Simulation summary

Mo2SeTe3 (space group Pm), nanosheet, layer count 3
functional: r2SCAN+rVV10+SOC
remark: doubtful
work function: 4.54 eV

Mg2YNi (space group Cmcm), (010)-oriented surface, d_slab = 9.9 Å
functional: HSE
work function: 2.92 eV

WB, (100) film, about 10 Å thick, with Mo for the outermost W
functional: GGA-PBEsol
work function: 4.51 eV

Zn2In2S5, sheet
functional: r²SCAN
remark: doubtful
work function: 7.23 eV

Ti2CF2 MXene, nanosheet, layer number N = 1
functional: HSE06+D3(BJ)
work function: 4.53 eV

Hf4CN3 (space group P4/mmm), (110) surface, 4.5 Å film
functional: HSE12s
work function: 2.87 eV

Y4Ag2InGa (space group R-3m), (11-20)-oriented surface, d_slab = 10.2 Å
functional: r²SCAN
work function: 3.63 eV

Pt5PdCu6 (space group P2/m), (001)-oriented surface, d_slab = 19.5 Å
functional: vdW-DF2
work function: 5.61 eV

Hf2TaS4Se2 (space group C2/m), sheet, 1 layer
functional: DFT-LDA
work function: 5.45 eV

NbAu2Ag (space group R3m), (11-20)-oriented surface, d_slab = 4.4 Å
functional: r²SCAN
work function: 4.50 eV

SmCuSb2 (space group P4/nmm), (100)-oriented surface, d_slab = 4.3 Å
functional: r²SCAN
work function: 3.91 eV

CaNiPN (space group P4/nmm), (100)-oriented surface, d_slab = 7.2 Å
functional: r2SCAN+rVV10
work function: 3.31 eV

MoSi2-type Au2Al, (100)-oriented surface, d_slab = 11.7 Å
functional: r²SCAN
work function: 4.58 eV

La2AgCu (space group P4/mmm), (110)-oriented surface, d_slab = 7.9 Å
functional: r2SCAN+SOC
work function: 2.95 eV

Cu8In (space group I4/mmm), (100)-oriented surface, d_slab = 3.9 Å
functional: r2SCAN+D3(BJ)
remark: doubtful
work function: 4.23 eV

CaSn2Bi2 (space group Cmcm), (001)-oriented surface, d_slab = 9.2 Å
functional: SG4
work function: 3.62 eV

WRu2Al (space group Fm-3m), (110) surface, 8.6 Å film
functional: r²SCAN
work function: 4.72 eV

Ti2Pt (space group I4/mmm), (100)-oriented surface, d_slab = 11.0 Å
functional: rev-vdW-DF2
work function: 3.92 eV

PdNi (space group C2/m), (001) surface, 13.0 Å film
functional: r²SCAN
work function: 4.69 eV

Ti3TaNb, (110)-oriented slab, slab thickness of about 10 Å, indexed in the ordered cell, Nb atoms nearest the surface replaced with Sc
functional: r²SCAN
work function: 3.31 eV

LaIr2Ga2 (space group P4/nmm), (100)-oriented surface, d_slab = 6.4 Å
functional: BLYP
work function: 3.41 eV

Y2Co3Ge (space group P6_3/mmc), (10-10)-oriented surface, d_slab = 13.4 Å
functional: HSE
work function: 2.85 eV

YScAgCu (space group F-43m), (110) surface, 9.7 Å film
functional: r²SCAN
work function: 3.37 eV

Ag3ZnIn8, (111) film, about 11 Å thick, with Sn for the outermost In
functional: SG4
work function: 4.13 eV

Ca4IrPt (space group C2/c), (001)-oriented surface, d_slab = 5.2 Å
functional: r²SCAN
work function: 2.44 eV

TaCo (space group P6_3/mmc), (10-10)-oriented surface, d_slab = 4.3 Å
functional: mBEEF
work function: 4.25 eV

thallium aluminum molybdate (space group P-3m1), (10-10)-oriented surface, d_slab = 4.8 Å
functional: revTPSS
work function: 4.55 eV

Ta4NbIr5 (space group P4/mmm), (101)-oriented surface, d_slab = 11.3 Å
functional: HSE
work function: 4.26 eV

Ce2Si7 (space group Cmmm), (110)-oriented surface, d_slab = 22.8 Å
functional: r²SCAN
work function: 4.32 eV

MnFe5Ni4 (space group P4mm), (110)-oriented surface, d_slab = 5.2 Å
functional: HSE
work function: 4.24 eV

La2Sb (space group Pnma), (110)-oriented surface, d_slab = 8.1 Å
functional: HSE
work function: 2.88 eV

Zr3TaSe7Te (space group Cm), nanosheet, layer number N = 1
functional: r2SCAN+D3(BJ)
work function: 5.07 eV